Simulation summary

V2NbC (Cmmm) / r²SCAN, from the Fermi surface / ⟨ħω_p⟩ 3.95 eV
Cu3Li2Ge (R-3m) / r²SCAN, from the Fermi surface / ⟨ħω_p⟩ 6.07 eV